DFT results

Within PBEsol + non-self-consistent spin-orbit coupling on rescaled r2SCAN geometries, an unsupported (110) film with a thickness of 0.7 nm, made of Ta in Im-3m (3 atomic planes, ordered array of 6.5 O adatoms per nm² on the upper surface, at 300 K, current flow in the [001] direction) (remark: not checked against measurements) is found to have a ballistic conductance per width (Fermi level shifted by -0.2 eV) of 9.71 G₀/nm, a ballistic conductance per width (Fermi level shifted by -0.1 eV) of 9.69 G₀/nm, a ballistic conductance per width (Fermi level shifted by +0.1 eV) of 9.79 G₀/nm and a ballistic conductance per width (Fermi level shifted by +0.2 eV) of 9.84 G₀/nm. Within RPBE on rescaled r2SCAN geometries, an unsupported (100) film with a thickness of 1.16 nm, made of Ir in Fm-3m (6 atomic planes, ordered array of 6.7 F adatoms per nm² on the upper surface, at 300 K, current flow in the [011] direction) (remark: not checked against measurements) is found to have a ballistic conductance per width of 17.4 G₀/nm, a ballistic conductance per cross-sectional area of 1.16 ×10¹⁵ S/m², a ratio to the bulk's ballistic conductance per area of 0.579, a ratio to the bulk's conductivity (at the same constant relaxation time) of 0.398 and a ratio to the clean film's ballistic conductance (along the same crystal direction) of 0.688. Within DFT-r2SCAN, an unsupported (101) film with a thickness of 1.87 nm, made of CuAl2 in I4/mcm (slab of 30 atomic planes cleaved to leave Al 0.34 Å above the underlying Cu plane on each face, conduction along [010] at 300 K) (remark: not checked against measurements) is found to have a ballistic conductance per width (Fermi level shifted by -0.2 eV) of 14.0 G₀/nm, a ballistic conductance per width (Fermi level shifted by -0.1 eV) of 14.7 G₀/nm, a ballistic conductance per width (Fermi level shifted by +0.1 eV) of 13.5 G₀/nm and a ballistic conductance per width (Fermi level shifted by +0.2 eV) of 14.3 G₀/nm. An unsupported (110) film with a thickness of 1.74 nm, made of Ag in Fm-3m (at 300 K, for charge transport in the [001] direction in a slab of 12 atomic planes) was studied in RPBE on rescaled r2SCAN geometries (remark: not checked against measurements), where its ballistic conductance per width (Fermi level shifted by -0.2 eV) equals 15.8 G₀/nm, its ballistic conductance per width (Fermi level shifted by -0.1 eV) equals 16.3 G₀/nm, its ballistic conductance per width (Fermi level shifted by +0.1 eV) equals 16.8 G₀/nm and its ballistic conductance per width (Fermi level shifted by +0.2 eV) equals 16.8 G₀/nm. An unsupported (100) film with a thickness of 0.43 nm, made of Mo2N in I41/amd (at 300 K, for charge transport in the [001] direction in a slab of 2 atomic planes) was studied in RPBE on rescaled r2SCAN geometries (remark: not checked against measurements), where its ballistic conductance per width equals 5.27 G₀/nm, its ballistic conductance per cross-sectional area equals 0.952 ×10¹⁵ S/m², its ratio to the bulk's ballistic conductance per area equals 1.10 and its ratio to the bulk's conductivity (at the same constant relaxation time) equals 0.821. A free-standing 0.75 nm thick (110) film of CoSi2 in Fm-3m (4 atomic layers, with 5 Cl atoms/nm² adsorbed in an ordered layer on the top face, 300 K, current along [1-10]) was studied in DFT-r2SCAN (remark: not checked against measurements), where its ballistic conductance per width (Fermi level shifted by -0.2 eV) equals 5.10 G₀/nm, its ballistic conductance per width (Fermi level shifted by -0.1 eV) equals 5.20 G₀/nm, its ballistic conductance per width (Fermi level shifted by +0.1 eV) equals 5.22 G₀/nm and its ballistic conductance per width (Fermi level shifted by +0.2 eV) equals 4.88 G₀/nm. Within RPBE on rescaled r2SCAN geometries, an unsupported (111) film with a thickness of 1.8 nm, made of RhAl in Pm-3m (thickness 21 atomic layers, two Al-terminated surfaces, T = 300 K, I ∥ [10-1]) (remark: not checked against measurements) is found to have a ballistic conductance per width of 10.5 G₀/nm, a ballistic conductance per cross-sectional area of 0.444 ×10¹⁵ S/m², a ratio to the bulk's ballistic conductance per area of 1.06 and a ratio to the bulk's conductivity (at the same constant relaxation time) of 0.776. A free-standing 0.64 nm thick (110) film of IrAl in Pm-3m (3 atomic layers, 300 K, current along [1-10]) was studied in PBEsol on rescaled r2SCAN geometries (remark: not checked against measurements), where its ballistic conductance per width (Fermi level shifted by -0.2 eV) equals 7.36 G₀/nm, its ballistic conductance per width (Fermi level shifted by -0.1 eV) equals 7.26 G₀/nm, its ballistic conductance per width (Fermi level shifted by +0.1 eV) equals 6.75 G₀/nm and its ballistic conductance per width (Fermi level shifted by +0.2 eV) equals 6.91 G₀/nm. Within PBEsol on rescaled r2SCAN geometries, an unsupported (100) film with a thickness of 0.61 nm, made of Al3Sc in Pm-3m (3 atomic layers, Al-terminated on both sides, ordered O adlayer of 6 atoms/nm² on the top surface, T = 300 K, transport along [011]) (remark: not checked against measurements) is found to have a ballistic conductance per width (Fermi level shifted by -0.2 eV) of 4.48 G₀/nm, a ballistic conductance per width (Fermi level shifted by -0.1 eV) of 4.36 G₀/nm, a ballistic conductance per width (Fermi level shifted by +0.1 eV) of 3.29 G₀/nm and a ballistic conductance per width (Fermi level shifted by +0.2 eV) of 3.40 G₀/nm. Within RPBE on rescaled r2SCAN geometries, an unsupported (112) film with a thickness of 1.12 nm, made of TaAs in I41md (thickness: 10 atomic layers, surfaces: nonequivalent, top termination: Ta, temperature: 300 K, current direction: [11-1]) (remark: not checked against measurements; functionals differ widely on its moments) is found to have a ballistic conductance per width of 2.96 G₀/nm, a ballistic conductance per cross-sectional area of 0.202 ×10¹⁵ S/m², a ratio to the bulk's ballistic conductance per area of 8.11, a ratio to the bulk's conductivity (at the same constant relaxation time) of 3.60 and a share of the ballistic conductance in the majority spin channel of 47 %. A free-standing 0.27 nm thick (110) film of Rh in Fm-3m (2 atomic layers, 300 K, current along [1-10]) was studied in PBEsol on rescaled r2SCAN geometries (remark: not checked against measurements), where its ballistic conductance per width (Fermi level shifted by -0.2 eV) equals 6.51 G₀/nm, its ballistic conductance per width (Fermi level shifted by -0.1 eV) equals 6.63 G₀/nm, its ballistic conductance per width (Fermi level shifted by +0.1 eV) equals 7.46 G₀/nm and its ballistic conductance per width (Fermi level shifted by +0.2 eV) equals 7.88 G₀/nm. Within PBEsol on rescaled r2SCAN geometries, a free-standing 0.67 nm thick (110) film of Mo in Im-3m (3 atomic layers, 300 K, current along [1-1-1]) (remark: not checked against measurements) is found to have a ballistic conductance per width (Fermi level shifted by -0.2 eV) of 15.4 G₀/nm, a ballistic conductance per width (Fermi level shifted by -0.1 eV) of 14.6 G₀/nm, a ballistic conductance per width (Fermi level shifted by +0.1 eV) of 14.5 G₀/nm and a ballistic conductance per width (Fermi level shifted by +0.2 eV) of 14.9 G₀/nm. An unsupported (111) film with a thickness of 0.74 nm, made of NiAl in Pm-3m (9 atomic layers, Al-terminated on both sides, ordered N adlayer of 7.1 atoms/nm² on the top surface, T = 300 K, transport along [10-1]) was studied in PBEsol on rescaled r2SCAN geometries (remark: not checked against measurements), where its ballistic conductance per width equals 5.59 G₀/nm, its ballistic conductance per cross-sectional area equals 0.582 ×10¹⁵ S/m², its ratio to the bulk's ballistic conductance per area equals 0.565, its ratio to the bulk's conductivity (at the same constant relaxation time) equals 0.315 and its ratio to the clean film's ballistic conductance (along the same crystal direction) equals 0.577. An unsupported (001) film with a thickness of 0.84 nm, made of NiSi in Pnma (12 atomic planes, both sides ending in Si 0.59 Å above the adjacent Ni plane as cut, ordered O overlayer adsorbed on the upper side at 5.9 atoms nm⁻², current in the [100] direction at 300 K) was studied in RPBE on rescaled r2SCAN geometries (remark: not checked against measurements), where its ballistic conductance per width (Fermi level shifted by -0.2 eV) equals 4.01 G₀/nm, its ballistic conductance per width (Fermi level shifted by -0.1 eV) equals 4.29 G₀/nm, its ballistic conductance per width (Fermi level shifted by +0.1 eV) equals 4.90 G₀/nm and its ballistic conductance per width (Fermi level shifted by +0.2 eV) equals 5.59 G₀/nm. Within RPBE on rescaled r2SCAN geometries, an unsupported (001) film with a thickness of 0.78 nm, made of MoSi2 in I4/mmm (6 atomic planes, both sides ending in Si 1.29 Å above the adjacent Mo plane as cut, ordered O overlayer adsorbed on the upper side at 9.7 atoms nm⁻², current in the [010] direction at 300 K) (remark: not checked against measurements; partly reconstructed from the ideal cut) is found to have a ballistic conductance per width (Fermi level shifted by -0.2 eV) of 4.00 G₀/nm, a ballistic conductance per width (Fermi level shifted by -0.1 eV) of 3.68 G₀/nm, a ballistic conductance per width (Fermi level shifted by +0.1 eV) of 3.41 G₀/nm and a ballistic conductance per width (Fermi level shifted by +0.2 eV) of 4.87 G₀/nm. An unsupported (111) film with a thickness of 1.77 nm, made of RuSi in Pm-3m (thickness 21 atomic layers, two Si-terminated surfaces, T = 300 K, I ∥ [1-21]) was studied in RPBE on rescaled r2SCAN geometries (remark: not checked against measurements), where its ballistic conductance per width equals 10.4 G₀/nm, its ballistic conductance per cross-sectional area equals 0.450 ×10¹⁵ S/m², its ratio to the bulk's ballistic conductance per area equals 1.01 and its ratio to the bulk's conductivity (at the same constant relaxation time) equals 0.776. Within DFT-r2SCAN, an unsupported (10-10) film with a thickness of 1.78 nm, made of TaN in P-6m2 (thickness: 14 atomic layers, surfaces: nonequivalent, top termination: Ta, temperature: 300 K, current direction: [0001]) (remark: not checked against measurements) is found to have a ballistic conductance per width of 7.04 G₀/nm, a ballistic conductance per cross-sectional area of 0.306 ×10¹⁵ S/m², a ratio to the bulk's ballistic conductance per area of 13.0 and a ratio to the bulk's conductivity (at the same constant relaxation time) of 12.4. Within DFT-r2SCAN, an unsupported (100) film with a thickness of 0.18 nm, made of Cu in Fm-3m (1 ML, T = 300 K, I ∥ [001]) (remark: not checked against measurements) is found to have a ballistic conductance per width of 3.17 G₀/nm, a ballistic conductance per cross-sectional area of 1.37 ×10¹⁵ S/m², a ratio to the bulk's ballistic conductance per area of 1.24 and a ratio to the bulk's conductivity (at the same constant relaxation time) of 1.32. A free-standing 0.24 nm thick (111) film of Au in Fm-3m (1 atomic layer, 300 K, current along [1-21]) was studied in RPBE on rescaled r2SCAN geometries (remark: not checked against measurements), where its ballistic conductance per width (Fermi level shifted by -0.2 eV) equals 2.69 G₀/nm, its ballistic conductance per width (Fermi level shifted by -0.1 eV) equals 2.74 G₀/nm, its ballistic conductance per width (Fermi level shifted by +0.1 eV) equals 2.82 G₀/nm and its ballistic conductance per width (Fermi level shifted by +0.2 eV) equals 2.85 G₀/nm. An unsupported (111) film with a thickness of 0.31 nm, made of NiSi2 in Fm-3m (slab of 3 atomic planes cleaved to leave Si 0.78 Å above the underlying Ni plane on each face, conduction along [1-21] at 300 K) was studied in RPBE on rescaled r2SCAN geometries (remark: not checked against measurements), where its ballistic conductance per width (Fermi level shifted by -0.2 eV) equals 3.02 G₀/nm, its ballistic conductance per width (Fermi level shifted by -0.1 eV) equals 3.60 G₀/nm, its ballistic conductance per width (Fermi level shifted by +0.1 eV) equals 4.32 G₀/nm and its ballistic conductance per width (Fermi level shifted by +0.2 eV) equals 4.46 G₀/nm. Within PBEsol on rescaled r2SCAN geometries, an unsupported (100) film with a thickness of 0.75 nm, made of RuAl in Pm-3m (5 atomic layers, Al-terminated on both sides, ordered F adlayer of 5.6 atoms/nm² on the top surface, T = 300 K, transport along [011]) (remark: not checked against measurements) is found to have a ballistic conductance per width (Fermi level shifted by -0.2 eV) of 8.22 G₀/nm, a ballistic conductance per width (Fermi level shifted by -0.1 eV) of 7.39 G₀/nm, a ballistic conductance per width (Fermi level shifted by +0.1 eV) of 5.42 G₀/nm and a ballistic conductance per width (Fermi level shifted by +0.2 eV) of 5.33 G₀/nm. Within DFT-r2SCAN, an unsupported (10-10) film with a thickness of 1.68 nm, made of MoP in P-6m2 (thickness: 12 atomic layers, surfaces: nonequivalent, top termination: P, temperature: 300 K, current direction: [0001]) (remark: not checked against measurements) is found to have a ballistic conductance per width of 11.6 G₀/nm, a ballistic conductance per cross-sectional area of 0.533 ×10¹⁵ S/m², a ratio to the bulk's ballistic conductance per area of 0.726 and a ratio to the bulk's conductivity (at the same constant relaxation time) of 0.466. An unsupported (10-10) film with a thickness of 0.23 nm, made of Ru in P63/mmc (2 atomic layers, both surfaces Ru-terminated and cleaved 0.78 Å above the next layer, T = 300 K, transport along [1-210]) was studied in DFT-r2SCAN (remark: not checked against measurements; the relaxation wasn't fully converged; magnetic here, unlike the bulk, perhaps spuriously), where its ballistic conductance per width (Fermi level shifted by -0.2 eV) equals 6.16 G₀/nm, its ballistic conductance per width (Fermi level shifted by -0.1 eV) equals 6.18 G₀/nm, its ballistic conductance per width (Fermi level shifted by +0.1 eV) equals 6.09 G₀/nm and its ballistic conductance per width (Fermi level shifted by +0.2 eV) equals 6.46 G₀/nm. Within RPBE on rescaled r2SCAN geometries, a free-standing 1.11 nm thick (100) film of W in Im-3m (7 atomic layers, 300 K, current along [001]) (remark: not checked against measurements; the relaxation wasn't fully converged; functionals differ widely on its moments) is found to have a ballistic conductance per width of 13.5 G₀/nm, a ballistic conductance per cross-sectional area of 0.938 ×10¹⁵ S/m², a ratio to the bulk's ballistic conductance per area of 1.04 and a ratio to the bulk's conductivity (at the same constant relaxation time) of 0.533.